Calculated properties

Calculations on the reaction SiMe3(NMe2) → SiMe3* + NMe2* (SiMe3(NMe2) = (dimethylamino)trimethylsilane) on clean Ru(101̄0) (slab cell with a surface area of 0.92 nm²) with RPBE//r2SCAN+rVV10 (remark: r2SCAN+rVV10 missed its lab check on barriers; its electronic state is in doubt; r2SCAN+rVV10's magnetism here may be an artefact) yield an activation energy from the adsorbed state of 1.44 eV and an energy of the transition state with respect to the separated reactants of 1.60 eV. With RPBE ΔSCF on r2SCAN+rVV10 geometries, we obtain for a surface Ir atom (bonded to H and 9 Ir, and to As of the adsorbate; 0.1 Å above the adsorbate-free surface's top heavy atom; one of 2 alike) beside reacted AsH3 (split into As (on Ir) and 3 × H (on Ir)) on clean Ir(111) (at a coverage of 0.98/nm²) (remark: its lab check passed, but had no case like this; other products may be lower) an Ir 4f7/2 binding energy (referenced to the Fermi level, calibrated to one measured line) of 60.51 eV and an Ir 4f7/2 CLS relative to the substrate component of -0.30 eV. With optB88-vdW//r2SCAN+rVV10, we obtain for the reaction O-H* + HfI4 → O-HfI3* + HI at a full inhibitor layer of trimethoxy(propyl)silane (bound by Si(nPr)(OMe)3 + H* → SiC5H13O2* + CH4O; 2.5 per nm²) on amorphous HfO₂ with 6.7 OH/nm² (slab cell with a surface area of 1.19 nm²) (remark: not checked against measurements; one patch of a glass that a learned potential made) a final-state energy with products adsorbed, relative to reactants at infinite separation of -0.78 eV. Calculations on the Σ49 (853)[-111] symmetric tilt grain boundary in diamond-cubic Si with r²SCAN (remark: not checked against measurements; a lower structure may exist; may depend on the cell's size) yield a grain boundary energy of 0.892 J m⁻² and a grain boundary expansion (excess volume per unit area) of 0.10 Å. With ωB97M-V//ωB97X-D3(BJ), we obtain for the gas-phase dissociative electron attachment e⁻ + TeOBr → TeO + Br⁻ (remark: not checked against measurements) a reaction threshold energy from thermochemistry at 0 K of -1.27 eV. Calculations on missing O atom near the interface of amorphous Al₂O₃ with amorphous SiO₂ (0.9 Å into the amorphous SiO2 from interface 1, total charge 0, reaction: Si-Si + H2 → Si-H + H-Si) with RPBE (remark: one path at one site in one model; not checked against measurements) yield a forward activation energy of 2.66 eV, an E_a,rev of 1.66 eV and an energy change of the reaction (products minus reactants) of 1.00 eV. Calculations on an O atom (bonded to 3 In; 3.11 Å from the defect) at interstitial H (charge -1; as H on metal; nearest metals In at 1.8 Å, Zn at 1.8 Å, In at 3.0 Å, Zn at 3.1 Å and Zn at 3.2 Å) in amorphous indium gallium zinc oxide with an atomic ratio of In:Ga:Zn = 2:1:2 with r²SCAN (remark: such values missed their lab check; a learned potential made the glass; usually not the lowest form at this charge) yield a C_Q (e²qQ/h) of ¹⁷O of 3.77 MHz and an electric field gradient asymmetry parameter of 0.26. With r²SCAN, we obtain for cation–anion codoped Pca2₁ HfO₂ (Y on 6.25% of cation sites, F on 3.12% of anion sites) (relaxed lattice parameters and positions (zero stress), one Hf₃₀Y₂O₆₂F₂ SQS, no configurational averaging) (remark: not checked against measurements) a bulk modulus K (VRH) of 214 GPa and a G_VRH of 112 GPa.